DFT results

bare Cu(111), reaction C2F3O2* → C2F3O* + O* at a full inhibitor layer of CF3COOH (bound by CF3COOH → C2O2F3* + ½ H2; 6.1 per nm²), 1.48 nm² cell; transition-state theory on r²SCAN+rVV10 (remark: this method missed its lab check on layers' densities and losses; faster ways of decomposing weren't searched; other bonds change too; the product can fall back, so it assumes a further step that takes 1 s; the products may lie far above their lowest places); lg(r_net / s⁻¹) per site, competing pathways excluded, T = 150 °C -22.4; lg(r_net / s⁻¹) per site, competing pathways excluded, T = 250 °C -18.2; lg(r_net / s⁻¹) per site, competing pathways excluded, T = 350 °C -15.2; lg(r_net / s⁻¹) per site, competing pathways excluded, T = 450 °C -13.1
α-cristobalite SiO2(101) with 2.4 OSiMe3 and 2.4 OH per nm², band of the rock of CH3 bonded to Si (mixed with the antisymmetric Si-C stretch of CH3 bonded to Si; motion of the slab's own bonds; the 3rd highest in wavenumber of 3 such; 12 modes per cell), 1.6 nm² cell; PBEsol (remark: not checked against measurements; one of several forms of this termination; less sure, as it couples to atoms that were held); infrared band strength per cell for out-of-plane polarisation 2.9 km/mol
Mo(110) with 8.0 F per nm² on its terrace, etch step *MoOF + *F → MoOF2(g) (the Mo is an adatom, and takes F from the terrace), 1.12 nm² cell; rev-vdW-DF2//r²SCAN+rVV10 (remark: not checked against measurements; other bonds change too; the open-shell product is less sure); energy of reaction with the products at infinite separation 4.16 eV; E_des(product) 3.67 eV; ΔE_des of the volatile product from its most stable adsorbed configuration located 3.86 eV
aq. reaction producing SiF(OH)₃ + GeH₄ from HF + Si(OH)₃(GeH₃), in pure water, 1 M undissociated molecules, continuum solvation only; LC-ωPBE-D3(BJ)/SMD//B3LYP-D4 (remark: checked against only a few measurements; the continuum hydrates HF too weakly); Gibbs free energy of reaction at 25 °C -136.2 kJ/mol
one In atom replacing one Al atom 1.1 Å under the Al-terminated (110) face of Al₃Ti; RPBE on rescaled rev-vdW-DF2 geometries (remark: the same calculation in rev-vdW-DF2 missed its lab check on pure metals); substitution energy of In for Al (In referenced to gas-phase InH₃ minus 3/2 H₂, Al to solid Al) -1.18 eV
thermal ALD of NbSi2 on Si-terminated NbSi2(10-12) from NbH3Cp2, then SiH3CH3, doses: 10 Pa for 2 s then 100 Pa for 10 s, with 5 s purges; a mean-field microkinetic model on RPBE//rev-vdW-DF2 (worse than guessing on published processes) (remark: this model missed its lab check; the model has no sink for the precursor's carbon, so any that stays limits growth; saturation is unsure, as dense layers rebuild the surface; no growth of NbSi2, with solid SiC favoured; that may be false, as this functional puts deposition too far uphill; not yet steady); net Nb loading per cycle at T = 300 °C 0.00 atoms/nm²; net Si loading per cycle at T = 300 °C 0.00 atoms/nm²
4-layer stack of H-MoTe2 in AbA BcB AbA BcB stacking, stacking listed bottom to top, anions in uppercase, symmetric dual-gate doping, electronic temperature 300 K, fixed atomic positions; rev-vdW-DF2 (remark: not checked against measurements; rough if the carriers fill a light pocket); Fermi level position with respect to the VBM for 3×10¹³ holes/cm² 4 meV; Fermi level position with respect to the VBM for 1×10¹³ holes/cm² 28 meV; Fermi level position with respect to the VBM for 0.3×10¹³ holes/cm² 58 meV; Fermi level position with respect to the CBM for 0.3×10¹³ electrons/cm² -74 meV; Fermi level position with respect to the CBM for 1×10¹³ electrons/cm² -41 meV; Fermi level position with respect to the CBM for 3×10¹³ electrons/cm² -8 meV
5-layer stack of WS2 in AbA CaC BcB CbC BaB stacking, stacking listed bottom to top, anions in uppercase; optB86b-vdW (remark: not checked against measurements); lattice const. (fixed to the 1L value) 3.168 Å; interlayer adhesion energy per interface 25.17 meV Å⁻²; electrostatic potential of the top vacuum region relative to the bottom one 57.7 mV; OOP 2D polarization (positive when pointing up) 0.511 pC/m
C on B's site beside P on N's site in free-standing monolayer h-BN; dielectric-dependent range-separated hybrid r²SCAN (remark: such values missed their lab check); (+/0) defect level above the top of the valence band 3.62 eV; (+1/0) charge transition level relative to the vacuum level -4.23 eV; (0/-) defect level above the top of the valence band 6.94 eV; (0/-1) charge transition level relative to the vacuum level -0.91 eV
monoclinic HfO₂, interstitial Hf (Hfᵢ), lowest-energy configuration for each charge state; r²SCAN (remark: a doubtful state; not checked against measurements); Ω_rel for q = +4 with E_F at the valence-band maximum 19.8 Å3; V_rel (q = +4, E_F = CBM) 23.2 Å3; change in formation energy per unit tensile biaxial strain in the (001) plane for charge state +4 with the Fermi level at the valence band maximum -224 meV/%; first derivative of the defect formation energy with respect to tensile strain, [100] uniaxial stress, q = +4, Fermi level pinned at the top of the valence band -16 meV/%
P–P pair (neutral atoms, isolated), lowest-lying state found, measured from the free-atom dissociation limit; scalar-relativistic Hartree-Fock (remark: not checked against measurements); interatomic potential at 0.125 Å 11352.1 eV; interatomic potential at 0.15 Å 8317.0 eV; interatomic potential at 0.2 Å 4831.4 eV; interatomic potential at 0.25 Å 3039.1 eV; interatomic potential at 0.3 Å 2049.4 eV; interatomic potential at 0.35 Å 1472.9 eV
diamond cubic Si (Fd-3m), vacancy of Si next to a vacancy of Si, in its lowest form at each charge; r²SCAN (remark: the spin is unsure); Ω_rel for q = -1 with E_F at the valence-band maximum -25.4 Å3; V_rel (q = -1, E_F = CBM) -22.6 Å3; lowest (most negative or least positive) strain derivative of the formation energy among defect orientations, (001) biaxial tension, charge state -1, Fermi level at the valence band maximum 153 meV/%; maximum dE_f/dε over defect orientations for biaxial tensile strain in the (001) plane, q = -1, E_F at the VBM 278 meV/%; lowest slope of formation energy vs. tensile strain among defect orientations, uniaxial stress along [110], charge -1, Fermi level at the valence band maximum 38 meV/%; strain coefficient of the formation energy (tension positive) for uniaxial loading along [110] with free lateral relaxation, most positive over orientations, charge -1, Fermi level at E_V 223 meV/%
isolated neutral Br–Cd diatomic system, lowest-lying state found, measured from the free-atom dissociation limit; scalar-relativistic r²SCAN (remark: not checked against measurements); interatomic potential at 2.2 Å -1.341 eV; interatomic potential at 2.4 Å -1.843 eV
pristine anatase TiO₂(101), ordered monolayer of the thiol C6H6S (R-SH → RS* + H*, R = phenyl, H* on a surface anion), 3.45 molecules/nm², 2 per cell; rev-vdW-DF2 (remark: not checked against measurements); grafting energy per molecule from the vapour onto the ungrafted surface (favourable when negative) -0.96 eV; ΔE_rxn per unit area (vs uncoated surface + gas, negative if exothermic) -3.3 eV/nm²
reaction Ru(tmm)(CO)3* → Ru(tmm)(CO)2* + CO* on Ru(0001) precovered with 7.5 NH per nm², 1.59 nm² cell, tmm: trimethylenemethane; optB88-vdW//rev-vdW-DF2 (remark: the same calculation in rev-vdW-DF2 missed its lab check on clean surfaces' barriers; the barrier may be too high, as the path starts above the reactants' lowest state; an earlier saddle may be higher); reaction barrier measured from the adsorbed reactant 0.49 eV; transition-state energy referenced to the vapour-phase reactant -1.90 eV
SiF4 adsorbed on bare Cu2O(111), coverage 0.81 per nm², intact; r²SCAN+rVV10 (remark: distant slab atoms move, so it may depend on the cell's size; the surface is metastable, as it has a lower form); net Bader charge of the adsorbate 0.02 e; vacuum level shift upon adsorption 0.40 eV
pristine (100) surface of TiN, hexamethyldisilazane adsorbed, 1.16 nm² supercell; transition-state theory on r²SCAN+rVV10 (remark: not checked against measurements); E_a(molecular desorption, 250 °C) in the Arrhenius rate law 0.91 eV; log10 of the desorption prefactor of the molecularly adsorbed species in s⁻¹ at 250 °C 18.7; log10 k_des (k_des in s⁻¹) for desorption of the intact molecule at 150 °C 7.8; log10 k_des (k_des in s⁻¹) for desorption of the intact molecule at 250 °C 9.9; log10 k_des (k_des in s⁻¹) for desorption of the intact molecule at 350 °C 11.3; log10 k_des (k_des in s⁻¹) for desorption of the intact molecule at 450 °C 12.3
3C-SiC, B in an interstitial position (Bᵢ), charge +1, defect conc. 1E20 cm-3, w/o free-carrier scattering; HSE06 (partly with r²SCAN force constants) + T-matrix and Boltzmann transport (remark: the same calculation in r2SCAN missed its lab check on dopants that give free carriers; the defect's scattering is probably a little low; may not be converged in the phonon mesh; from a small supercell, whose images affect the defect strongly); lattice thermal conductivity suppression (1 − κ_L/κ_L,0) at 300 K 41 %; defect contribution to the thermal resistivity at 300 K 1.3 m K/kW
NiSi (Pnma, no. 62), at stoichiometry; PBEsol + transition-state theory with r²SCAN vibrations (remark: the same calculation in r2SCAN missed its lab check on diffusion in compounds; a lower path may exist); Arrhenius activation energy of the c-axis mass-transport diffusion coefficient of Ni (not the tracer coefficient) at 300 °C 3.29 eV; lg D of Ni parallel to c at 100 °C, mass-transport diffusivity rather than tracer diffusivity, D in cm² s⁻¹ -43.6; lg D of Ni parallel to c at 300 °C, mass-transport diffusivity rather than tracer diffusivity, D in cm² s⁻¹ -28.1; lg D of Ni parallel to c at 400 °C, mass-transport diffusivity rather than tracer diffusivity, D in cm² s⁻¹ -23.8
Ag at the Σ5 (001) twist grain boundary in fcc Rh, one solute atom per 0.72 nm²; r²SCAN (remark: only its sign was checked against measurements); solute-induced change in the work of separation per solute atom in the Rice-Wang model, lowest-energy site on either fracture surface (negative = embrittling) -0.65 eV; change in work of separation per unit area (solute at its most stable site on either fracture surface) -0.14 J m-2
reaction GeH₂(NH₂)(g) + e⁻ → GeH₂(g) + NH₂⁺(g) + 2e⁻; ωB97M-V//ωB97X-D3(BJ) (remark: not checked against measurements); reaction threshold energy from thermochemistry at 0 K 13.59 eV
AlH2Cl adsorbed on Al/Ni-terminated NiAl(110); RPBE//rev-vdW-DF2 (remark: the same calculation in rev-vdW-DF2 missed its lab check); E_ads (negative if bound) -1.42 eV; formation energy with Al(s), HCl(g) and H₂(g) as reference states -1.62 eV
amorphous InGaZnO₄, O atom (bonded to 2 In, 1 Ga and 1 Zn at 1.94 to 2.19 Å), quenched sample no. 5, free of defects; r²SCAN (remark: such values missed their lab check; a learned potential made the glass); ¹⁷O quadrupolar coupling constant C_Q 2.10 MHz; EFG tensor asymmetry 0.40
free-standing (001) slab of polar orthorhombic (Pca21) ZrO₂ with 6 cation layers, polarization axis c, -1.5% applied biaxial strain, 1 OH⁻ bound to the positively poled surface and as many H⁺ to the negatively poled one per 26 Å² cell; one-shot HSE06 on r²SCAN+rVV10 orbitals and geometries (remark: not checked against measurements; sensitive to the arrangement of H; the k-mesh can miss a band edge); IP of the P+ surface 6.96 eV; IE of the P⁻ face 7.42 eV; EA of the positively polarized surface 2.38 eV; electron affinity of the negative polar surface 2.85 eV; calculated band-gap energy (counting any surface states) 4.58 eV